DFT-r2SCAN run on Pb2SnTiO6 (lead tin titanium oxide) in Pmm2, no. 25 finished: hole effective mass m_h* harmonically averaged over directions = 0.605 mₑ
DFT-PBEsol run on YTaO4 (yttrium tantalate) in P2_1, no. 4, +0.8% biaxial strain in the (001) plane finished: hole effective mass m_h* harmonically averaged over directions = 2.027 mₑ, strain energy E_s = 1.528 meV atom⁻¹, ⟨σ_∥⟩ (tension positive) = 2.832 GPa
DFT-PBE run on CsCuO2 (cesium copper oxide) in Cmcm, no. 63 (remark: doubtful) finished: hole effective mass m_h* harmonically averaged over directions = 3.744 mₑ
DFT-PBE run on Mg2CdHg2Te5 in I-4m2, -3% biaxial strain in the (110) plane finished: hole effective mass m_h* harmonically averaged over directions = 0.166 mₑ
DFT-r2SCAN run on Ag2TaNbO6 (silver tantalum niobium oxide) in C2, no. 5 finished: hole effective mass m_h* harmonically averaged over directions = 1.344 mₑ
PBE+D3 run on LiCdP (lithium cadmium phosphide) in F-43m, no. 216, on the lattice of LiZnP finished: hole effective mass m_h* harmonically averaged over directions = 0.207 mₑ
DFT-PBEsol run on spinel Y2CaS4 (remark: doubtful) finished: hole effective mass m_h* harmonically averaged over directions = 0.838 mₑ
GLLB-SC run on HfZrTi2O8 (hafnium zirconium titanium oxide) in C222, no. 21, +2% biaxial strain in the (100) plane, other dimensions held (remark: doubtful) finished: hole effective mass m_h* harmonically averaged over directions = 3.453 mₑ
mBJ run on ScGaAl6N8 in C2/m finished: hole effective mass m_h* harmonically averaged over directions = 0.593 mₑ
DFT (LDA) run on ZrTi3O8 (zirconium titanium oxide) in Cm, no. 8, +2.4% biaxial strain in the (100) plane (remark: doubtful) finished: hole effective mass m_h* harmonically averaged over directions = 5.237 mₑ
RPBE run on Sr2SbF in P4/mmm, no. 123 finished: hole effective mass m_h* harmonically averaged over directions = 0.121 mₑ, Hill-averaged shear modulus G_H = 24.50 GPa, Hill Young's modulus E_H = 60.27 GPa, elastic stiffness constant C11 = 70.60 GPa, elastic stiffness constant C12 = 33.94 GPa
DFT-PBE run on SnSi11 (tin silicide) in Cm, no. 8 (remark: doubtful: the gap is so narrow that the bands may be inverted) finished: hole effective mass m_h* harmonically averaged over directions = 0.215 mₑ
DFT-PBEsol run on Zn2Al2O5 in P63/mmc, -1% biaxial strain in the (10-10) plane finished: hole effective mass m_h* harmonically averaged over directions = 1.144 mₑ, strain energy E_s = 1.869 meV atom⁻¹, ⟨σ_∥⟩ (tension positive) = -2.732 GPa
DFT (LDA) run on BaSrHf2O6 (barium strontium hafnium oxide) in P4/mmm, no. 123 (remark: doubtful) finished: hole effective mass m_h* harmonically averaged over directions = 1.209 mₑ
DFT-PBEsol run on CsLu2CAs in P4mm, no. 99 (remark: doubtful) finished: hole effective mass m_h* harmonically averaged over directions = 0.597 mₑ
SCAN run on Ge2ZrSiO6 in Amm2, no. 38 finished: hole effective mass m_h* harmonically averaged over directions = 0.879 mₑ
WC run on GeSi11 in P-4m2 finished: hole effective mass m_h* harmonically averaged over directions = 0.207 mₑ
vdW-DF-cx run on Ge3Si3N8 in R3, no. 146 (remark: doubtful) finished: hole effective mass m_h* harmonically averaged over directions = 1.488 mₑ
DFT (LDA) run on marcasite-type RuP2 in Pnnm, +2% uniaxial strain along [100] finished: hole effective mass m_h* harmonically averaged over directions = 0.250 mₑ, strain energy E_s = 6.057 meV atom⁻¹, uniaxial tensile stress (negative in compression) = 6.826 GPa
DFT-PBEsol run on NaLiTaNbO6 in R3, +1.5% biaxial strain in the (0001) plane, other dimensions held finished: hole effective mass m_h* harmonically averaged over directions = 2.621 mₑ, strain energy E_s = 3.202 meV atom⁻¹, ⟨σ_∥⟩ (tension positive) = 3.352 GPa
GLLB-SC run on GaAl3P3As in Cm, +2% biaxial strain in the (001) plane, other dimensions held finished: hole effective mass m_h* harmonically averaged over directions = 0.309 mₑ
DFT-PBEsol run on ScLaBiFeO6 in R3, no. 146, +2.4% biaxial strain in the (0001) plane (remark: doubtful) finished: hole effective mass m_h* harmonically averaged over directions = 6.401 mₑ
DFT-r2SCAN run on Ga8P3As5 in P2, -2.25% uniaxial strain along [100], other dimensions held finished: hole effective mass m_h* harmonically averaged over directions = 0.180 mₑ, strain energy E_s = 5.758 meV atom⁻¹, uniaxial tensile stress (negative in compression) = -3.674 GPa
optB88-vdW run on Na6SnWO8 in P2 (remark: doubtful) finished: hole effective mass m_h* harmonically averaged over directions = 2.646 mₑ